First-principles data

At the PET-OMat-S (machine-learned potential) level, Ba2BiBr in R-3m, #166 (-1% equibiaxial strain in (0001)) shows an atomic volume of 44.5 Å^3/atom.